* BN, N recoil, hexagonal BN structure, atom with 3 B neighbours, 192 atoms at 0 K, lattice from r2SCAN+rVV10, recoil direction [-0.1 -0.52 0.62 1] (77° from a bond), passing 1.2 Å from the B atom 3.0 Å along the path, one run with a 24.8 eV recoil: PBEsol on r²SCAN geometries (remark: not checked against measurements) stored energy E_stored of the displacement damage after structural relaxation 8.78 eV